Relaxed structures from a DFT study of these cases:
- a (110) superlattice of perovskite BaTiO3 and BaZrO3; 3 and 1 cation planes in turn, stress-free
- perovskite BaZrO3; stress-free

They can include metastable forms, forms that only their symmetry keeps from distorting, and reference structures, such as a clean host or a free molecule. Many lattices were held, and may come from another functional. Learned potentials proposed many of the starting structures, and made any amorphous part.

A crystal, started in the perovskite structure (Ba4Ti3ZrO12), loosely relaxed in PBEsol with the lattice free:
{"group": "Pm", "cell": {"a": 4.12, "b": 5.66, "c": 11.327, "beta": 90.08}, "sites": [["Ba", "1a", 0.0018, 0, 0.4941], ["Ba", "1a", 0.9831, 0, 0.0066], ["Ba", "1b", 0.9895, 0.5, 0.2506], ["Ba", "1b", 0.9971, 0.5, 0.7505], ["O", "1a", 0.02, 0, 0.25], ["O", "1a", 0.9966, 0, 0.7502], ["O", "1b", 0.0217, 0.5, 0.0053], ["O", "1b", 0.975, 0.5, 0.4961], ["O", "2c", 0.491, 0.2596, 0.6191], ["O", "2c", 0.4976, 0.2481, 0.3732], ["O", "2c", 0.5041, 0.2597, 0.8817], ["O", "2c", 0.5066, 0.2484, 0.1276], ["Ti", "1a", 0.4653, 0, 0.2503], ["Ti", "1b", 0.4631, 0.5, 0.005], ["Ti", "1b", 0.5319, 0.5, 0.4963], ["Zr", "1a", 0.4961, 0, 0.7505]]}

A crystal, started in the perovskite structure (Ba4Ti3ZrO12), relaxed in r2SCAN+rVV10 with the lattice free:
{"group": "Pmm2", "cell": {"a": 5.675, "b": 11.353, "c": 4.146}, "sites": [["Ba", "1a", 0, 0, 0.0141], ["Ba", "1b", 0, 0.5, 0.005], ["Ba", "2h", 0.5, 0.244, 0.0103], ["O", "1c", 0.5, 0, 0.9702], ["O", "1d", 0.5, 0.5, 0.9955], ["O", "2g", 0, 0.2455, 0.9709], ["O", "4i", 0.2403, 0.3686, 0.4899], ["O", "4i", 0.2517, 0.1228, 0.4885], ["Ti", "1c", 0.5, 0, 0.5306], ["Ti", "2g", 0, 0.2456, 0.5334], ["Zr", "1d", 0.5, 0.5, 0.4989]]}

A crystal, started in the perovskite structure (Ba4Ti3ZrO12), relaxed in LDA with the lattice free:
{"group": "Pmm2", "cell": {"a": 5.615, "b": 11.234, "c": 4.076}, "sites": [["Ba", "1a", 0, 0, 0.013], ["Ba", "1b", 0, 0.5, 0.0047], ["Ba", "2h", 0.5, 0.2437, 0.0096], ["O", "1c", 0.5, 0, 0.9761], ["O", "1d", 0.5, 0.5, 0.9956], ["O", "2g", 0, 0.2451, 0.9764], ["O", "4i", 0.24, 0.3684, 0.4893], ["O", "4i", 0.2518, 0.1228, 0.4885], ["Ti", "1c", 0.5, 0, 0.5265], ["Ti", "2g", 0, 0.2453, 0.5298], ["Zr", "1d", 0.5, 0.5, 0.4985]]}

A crystal, started in the perovskite structure (Ba4Ti3ZrO12), loosely relaxed in PBEsol with the lattice free:
{"group": "Pmm2", "cell": {"a": 5.657, "b": 11.317, "c": 4.131}, "sites": [["Ba", "1c", 0.5, 0, 0.017], ["Ba", "1d", 0.5, 0.5, 0.0075], ["Ba", "2g", 0, 0.2439, 0.013], ["O", "1a", 0, 0, 0.9731], ["O", "1b", 0, 0.5, 0.9968], ["O", "2h", 0.5, 0.2453, 0.9736], ["O", "4i", 0.2482, 0.1228, 0.4889], ["O", "4i", 0.2597, 0.3686, 0.4902], ["Ti", "1a", 0, 0, 0.5315], ["Ti", "2h", 0.5, 0.2455, 0.5344], ["Zr", "1b", 0, 0.5, 0.5006]]}
